rev-vdW-DF2 gives GaAs$_{3}$Sb$_{4}$Se$_{4}$Te$_{8}$ [Pm] a density of 6.183 g/cm³, a mean distance to the nearest neighbour of 2.867 Å, a lattice constant a of 7.109 Å, a lattice constant b of 4.109 Å, a lattice constant c of 19.65 Å and a β of the conventional cell of 97.59 °.
DFT (PBEsol) predicts that FeCo$_{3}$B$_{4}$ [Pm] (uniaxial [010] strain of -1.5%) has a lattice constant a of 3.916 Å, a lattice constant b of 2.981 Å, a lattice constant c of 5.160 Å, a density of 7.605 g/cm³, a mean distance to the nearest neighbour of 1.948 Å and a shortest distance from Fe to its first shell of neighbours of 2.088 Å.
DFT (PBEsol) gives CsScSSe [R3m] a lowest optical phonon at the zone centre (negative if imaginary) of 65.39 cm⁻¹, a mean electronic relative permittivity of 6.622, a long-wavelength refractive index (mean over directions) of 2.573 and a birefringence (extraordinary less ordinary index) of -0.297.
DFT-LDA gives C$_{6}$H$_{12}$Se$_{2}$ [P$\bar{1}$] a mean electron effective mass of 2.62 electron masses.
r2SCAN meta-GGA predicts that NiGeO$_{3}$ [R32] has a net magnetic moment of 0.4 μB per atom.
vdW-DF-cx predicts that MgIn$_{2}$ [I4/mmm] (uniaxial [110] strain of +4.5%) has a lowest optical phonon at the zone centre (negative if imaginary) of 40.27 cm⁻¹.
DFT-LDA predicts that LaB$_{2}$C [R$\bar{3}$m] has a formation energy of -0.5 eV per atom.
MVS gives Sc$_{3}$CrHf$_{3}$N$_{8}$ [R$\bar{3}$m] a net magnetic moment of 0.2 μB per atom.
DFT (PBEsol) gives TaNbMo$_{2}$ [Pmmm] a lowest optical phonon at the zone centre (negative if imaginary) of 157.9 cm⁻¹.
rev-vdW-DF2 predicts that LiCuCl$_{3}$ [Cmc2$_{1}$] has a formation energy of -1.1 eV per atom.
As measured, unstrained In2O3 (Ia-3) has a band gap of 2.8 eV (indirect). r2SCAN meta-GGA gives In2O3 [Cmc21] (-1.5% biaxial strain in the (001) plane) a computed band gap of 1.7 eV.
revTPSS gives Hf$_{4}$BO$_{3}$ [Pm$\bar{3}$m] a formation energy of -2.0 eV per atom.
HSE06 hybrid DFT gives cubic perovskite KNbO$_{3}$ ([001] axis strained by +3%, remaining dimensions unchanged) a mean distance to the nearest neighbour of 2.167 Å, a shortest distance from K to its first shell of neighbours of 2.814 Å and a longest distance from K to its first shell of neighbours of 2.857 Å.
DFT (PBEsol) predicts that Cd$_{2}$ZnSSe$_{2}$ [Cmc2$_{1}$] ([100] axis strained by +2.4%, remaining dimensions unchanged) has a hole mass (harmonic mean over directions) of 0.247 m_e, an energy relative to the unstrained cell of 3.336 meV/atom and a uniaxial stress, positive in tension of 2.021 GPa.
DFT (PBEsol) gives Sc$_{4}$MnRu [Pmmn] (fixed Ti$_{4}$MnRu cell) a density of states within about 0.4 eV of the Fermi level of 1.100 states/eV per atom, a spin polarisation near the Fermi level of -7.08 % and a largest spin moment on one atom of 0.238 μB.
PET-OMat-S (machine-learned potential) predicts that Co3Ni4Pd [P2/m] has a formation energy of 0.0 eV per atom.
HSE06 hybrid DFT gives WFeRu$_{6}$ [P4/mmm] (strained +3.38% in shear between [001] and [110]) (remark: not the ground state) a net magnetic moment of 0.0 μB per atom.
PET-OMat-S (machine-learned potential) predicts that V$_{3}$Hf$_{3}$GeSi$_{2}$ [P$\bar{6}$2m] has a shear modulus (Hill average) of 50.53 GPa, a Young's modulus (Hill average) of 135.8 GPa, an elastic constant C11 of 216.8 GPa, an elastic constant C12 of 132.5 GPa, an elastic constant C13 of 100.3 GPa and an elastic constant C33 of 204.5 GPa.
r2SCAN meta-GGA predicts that Ag$_{6}$GeSO$_{8}$ [I4$_{1}$/amd] ((001) in-plane biaxial strain of +1%) has an energy relative to the unstrained cell of 0.469 meV/atom and a mean in-plane stress, positive in tension of 0.742 GPa.
HSE06+D3 predicts that POBr$_{3}$ [Aem2] has a computed smallest direct gap of 4.642 eV.
OFR2 gives TiZrCN [P4mm] a volume of 11 Å³ per atom.
HSE06 hybrid DFT predicts that Li$_{3}$N [Pm$\bar{3}$m] has a median energy of the optical transitions of 4.579 eV.
SCAN+rVV10 gives HfPt2S3Se3 [P3m1] a hole mass (harmonic mean over directions) of 0.262 m_e.
mBJ predicts that NaLiCa$_{2}$Cl$_{6}$ [R3] has a computed smallest direct gap of 7.317 eV.
Measurements on unstrained TiO2 (anatase, I41/amd) find a smallest direct gap of 3.5 eV. PBE0 predicts that anatase TiO$_{2}$ [I4$_{1}$/amd] ((001) in-plane biaxial strain of -1%) has a computed smallest direct gap of 4.870 eV.
HISS predicts that Pb$_{4}$Sn$_{2}$Se$_{5}$Te [P3m1] (strained +2.4% in shear between [1$\bar{1}$00] and [11$\bar{2}$0]) has a computed band gap of 0.3 eV.
DFT (PBEsol) gives Rb2Al2As2O [C2/m] (remark: doubtful) a hole mass (harmonic mean over directions) of 0.441 m_e.
DFT (PBEsol) predicts that KYbS$_{2}$ [P6$_{3}$/mmc] (remark: 4f levels left out) has a shear modulus (Hill average) of 31.33 GPa, a Young's modulus (Hill average) of 77.59 GPa, an elastic constant C11 of 98.24 GPa, an elastic constant C12 of 30.47 GPa and an elastic constant C13 of 25.54 GPa.
r2SCAN meta-GGA predicts that Al$_{7}$P$_{2}$As$_{2}$Sb$_{3}$ [R3m] has a hole mass (harmonic mean over directions) of 0.302 m_e.
PET-OMat-S (machine-learned potential) predicts that NaCuCoTeSe [P3m1] has a bulk modulus of 36 GPa.
HSE06+BSE gives MgAgCl$_{3}$ [R$\bar{3}$] a binding energy of the lowest direct exciton of 1.098 eV, an energy of the lowest bright exciton of 3.562 eV and a refractive index at 589 nm with excitons of 1.929.
SevenNet-l3i5 (machine-learned potential) gives Y$_{2}$Sc$_{6}$SbAs$_{7}$ [Imm2] a formation energy of -1.3 eV per atom.